MS1 predicts that tetragonal SrCaNb2N2O4 in I4mm, tetragonal (remark: doubtful: the cell and its end members may not have kept one structure) has an excess enthalpy over a mechanical mixture of P4mm SrNbNO2 and P4mm CaNbNO2 of 1.864 meV/atom.